Calculated properties

Within B2GP-PLYP-D3(BJ)//ωB97X-D3(BJ), the gas-phase dissociative ionization e⁻ + ZnEt(OtBu) → ZnEt + OtBu⁺ (rearranged) + 2 e⁻ (remark: not checked against measurements) is found to have a 0 K thermochemical threshold energy of 9.66 eV.
Within B2GP-PLYP-D3(BJ)//ωB97X-D3(BJ), dissociative electron attachment to gas-phase NbCl5(NH3) yielding NbCl4(NH3)⁻ + Cl (remark: not checked against measurements) is found to have a 0 K thermochemical threshold energy of 0.89 eV.
Within ωB97M-V//ωB97X-D3(BJ), the gas-phase dissociative electron attachment e⁻ + SeMe → Se⁻ + CH3 (remark: not checked against measurements) is found to have a 0 K thermochemical threshold energy of 0.71 eV.
Within B2GP-PLYP-D3(BJ)//ωB97X-D3(BJ), the gas-phase dissociative electron attachment e⁻ + Ti(NMe2) → Ti + NMe2⁻ (remark: not checked against measurements; a ground state's spin is unsure) is found to have a 0 K thermochemical threshold energy of 2.28 eV.
Within r2SCAN-D4//ωB97X-D3(BJ), the gas-phase dissociative ionization e⁻ + TeMe(SH) → TeMe + SH⁺ + 2 e⁻ (remark: not checked against measurements) is found to have a 0 K thermochemical threshold energy of 12.55 eV.
the gas-phase dissociative electron attachment e⁻ + SiMe2(OEt)2 → SiMe(OEt)2 + CH3⁻ was studied in PBE0-D3(BJ)//ωB97X-D3(BJ) (remark: not checked against measurements), where its 0 K thermochemical threshold energy equals 3.97 eV.
the gas-phase dissociative ionization e⁻ + GaBr3(py) → GaBr3 + pyridine⁺ + 2 e⁻ (py: pyridine) was studied in B2GP-PLYP-D3(BJ)//ωB97X-D3(BJ) (remark: not checked against measurements), where its 0 K thermochemical threshold energy equals 10.63 eV.
Within r2SCAN-D4//ωB97X-D3(BJ), the gas-phase dissociative electron attachment e⁻ + GaMe(OMe) → Ga(OMe) + CH3⁻ (remark: not checked against measurements) is found to have a 0 K thermochemical threshold energy of 1.03 eV.
Within r2SCAN-D4//ωB97X-D3(BJ), the gas-phase dissociative electron attachment e⁻ + Ir(acac)(cod) → Ir(acac)⁻ + cod (acac: acetylacetonato, cod: 1,5-cyclooctadiene) (remark: not checked against measurements; a ground state's spin is unsure) is found to have a 0 K thermochemical threshold energy of 4.53 eV.
electron-impact ion-pair formation of Os⁺ and H⁻ from gas-phase OsH was studied in ωB97M-V//ωB97X-D3(BJ) (remark: not checked against measurements), where its 0 K thermochemical threshold energy equals 10.36 eV.
the gas-phase ion-pair formation e⁻ + ZnMe(nBu) → ZnMe⁻ + nBu⁺ (rearranged) + e⁻ was studied in CCSD(T)//ωB97X-D3(BJ) (remark: not checked against measurements), where its 0 K thermochemical threshold energy equals 9.36 eV.
Within B2GP-PLYP-D3(BJ)//ωB97X-D3(BJ), the formation of GeH2⁻ and neutral GeH2 by electron attachment to gas-phase Ge2H4 (parent molecule: digermene) (remark: not checked against measurements) is found to have a 0 K thermochemical threshold energy of 0.91 eV.
Within PBE0-D3(BJ)//ωB97X-D3(BJ), the gas-phase ion-pair formation e⁻ + TaF5(NCMe) → TaF5⁻ + MeCN⁺ + e⁻ (NCMe: acetonitrile) (remark: not checked against measurements) is found to have a 0 K thermochemical threshold energy of 11.62 eV.
Within CCSD(T)//ωB97X-D3(BJ), electron-impact ion-pair formation of Zn⁺ and S⁻ from gas-phase ZnS (remark: not checked against measurements) is found to have a 0 K thermochemical threshold energy of 8.77 eV.
dissociative electron attachment to gas-phase SOBr2 yielding SOBr⁻ + Br was studied in B2GP-PLYP-D3(BJ)//ωB97X-D3(BJ) (remark: not checked against measurements; a ground state's spin is unsure), where its 0 K thermochemical threshold energy equals -0.50 eV.
Within PBE0-D3(BJ)//ωB97X-D3(BJ), the dissociative (e,2e) reaction of gas-phase NHCl leading to neutral NH and the Cl⁺ ion (remark: not checked against measurements) is found to have a 0 K thermochemical threshold energy of 15.72 eV.
the gas-phase dissociative electron attachment e⁻ + BBr3 → BBr2⁻ + Br was studied in ωB97M-V//ωB97X-D3(BJ) (remark: not checked against measurements), where its 0 K thermochemical threshold energy equals 2.56 eV.
Within B2GP-PLYP-D3(BJ)//ωB97X-D3(BJ), H atom loss on electron ionization of gaseous CH3CF3 leaving a rearranged CF3CH2⁺ cation and 2 free electrons (parent molecule: 1,1,1-trifluoroethane) (remark: this method's mean absolute error is over its lab check's limit) is found to have a 0 K thermochemical threshold energy of 13.39 eV.
the gas-phase dissociative ionization e⁻ + Si(allyl)Me3 → SiMe3⁺ + allyl + 2 e⁻ was studied in ωB97M-V//ωB97X-D3(BJ) (remark: not checked against measurements), where its 0 K thermochemical threshold energy equals 9.39 eV.
Within CCSD(T)//ωB97X-D3(BJ), dissociative electron attachment to gas-phase SbCl2(SH) yielding SbCl(SH)⁻ + Cl (remark: not checked against measurements) is found to have a 0 K thermochemical threshold energy of 1.41 eV.
Within CCSD(T)//ωB97X-D3(BJ), electron-impact dissociative attachment of MnBr(CO)2 gas forming Mn(CO)2 and Br⁻ (remark: not checked against measurements; spin-contaminated) is found to have a 0 K thermochemical threshold energy of 0.45 eV.
Within r2SCAN-D4//ωB97X-D3(BJ), the gas-phase ion-pair formation e⁻ + SnH2(OMe2) → SnH2⁻ + Me2O⁺ + e⁻ (remark: not checked against measurements) is found to have a 0 K thermochemical threshold energy of 8.81 eV.
the gas-phase dissociative ionization e⁻ + NiH(dmap) → NiH + dmap⁺ (rearranged) + 2 e⁻ (dmap: 1-dimethylamino-2-propoxo) was studied in r2SCAN-D4//ωB97X-D3(BJ) (remark: not checked against measurements), where its 0 K thermochemical threshold energy equals 8.90 eV.
dissociative electron attachment to gas-phase NbI2 yielding NbI⁻ + I was studied in r2SCAN-D4//ωB97X-D3(BJ) (remark: not checked against measurements; a ground state's spin is unsure), where its 0 K thermochemical threshold energy equals 2.10 eV.
Within CCSD(T)//ωB97X-D3(BJ), the gas-phase dissociative electron attachment e⁻ + SnH3(NH2) → SnH2(NH2) + H⁻ (remark: not checked against measurements) is found to have a 0 K thermochemical threshold energy of 2.39 eV.
the gas-phase dissociative ionization e⁻ + Ti(OtBu)2 → Ti(OtBu)⁺ (rearranged) + OtBu + 2 e⁻ was studied in r2SCAN-D4//ωB97X-D3(BJ) (remark: not checked against measurements), where its 0 K thermochemical threshold energy equals 11.02 eV.
the gas-phase dissociative electron attachment e⁻ + PMe2(OSiMe3) → PMe(OSiMe3)⁻ + CH3 was studied in PBE0-D3(BJ)//ωB97X-D3(BJ) (remark: not checked against measurements), where its 0 K thermochemical threshold energy equals 2.49 eV.
Within ωB97M-V//ωB97X-D3(BJ), electron-impact dissociative attachment of CrO2F2 gas forming CrOF2 and O⁻ (remark: not checked against measurements; unsure, as CCSD(T) disagrees; the double hybrid and the other functionals disagree) is found to have a 0 K thermochemical threshold energy of 1.96 eV.
the gas-phase dissociative electron attachment e⁻ + GeMe3(OSiH3) → GeMe2(OSiH3)⁻ + CH3 was studied in ωB97M-V//ωB97X-D3(BJ) (remark: not checked against measurements), where its 0 K thermochemical threshold energy equals 1.59 eV.
dissociative electron attachment to gas-phase YCl3(PH3) producing YCl3⁻ and PH3 was studied in PBE0-D3(BJ)//ωB97X-D3(BJ) (remark: not checked against measurements), where its 0 K thermochemical threshold energy equals -0.67 eV.
Within B2GP-PLYP-D3(BJ)//ωB97X-D3(BJ), the gas-phase dissociative ionization e⁻ + MoHF3 → MoF3⁺ + H + 2 e⁻ (remark: not checked against measurements) is found to have a 0 K thermochemical threshold energy of 11.88 eV.
Within PBE0-D3(BJ)//ωB97X-D3(BJ), the gas-phase dissociative ionization e⁻ + GaMe2(O2CH) → GaMe(O2CH) + CH3⁺ + 2 e⁻ (remark: not checked against measurements) is found to have a 0 K thermochemical threshold energy of 13.23 eV.